First-principles data

Task: estimate the r²SCAN result for CsSc4GeS4 (space group R-3m).
Answer: mass per unit volume 3.95 g/cm³, decomposition energy ΔE_d (compound minus competing phases) 28 meV atom⁻¹, E_coh per atom 5.07 eV atom⁻¹ and D(E_F) 0.30 per eV per atom